Calculated properties

Within rev-vdW-DF2, Ti(NH2)Cl3 adsorbed on N/Ti-terminated TiN(100) is found to have a shortest adsorbate-to-substrate Ti–N bond distance of 1.94 Å, a shortest Ti_ads–Ti_surf distance of 2.95 Å, a shortest adsorbate-to-substrate Cl–Ti bond distance of 2.53 Å, a shortest adsorbate-to-substrate N–Ti bond distance of 2.17 Å, a maximum Ti–Cl bond distance in the adsorbate of 2.41 Å and an intramolecular Ti–N bond length of the adsorbed species of 2.06 Å.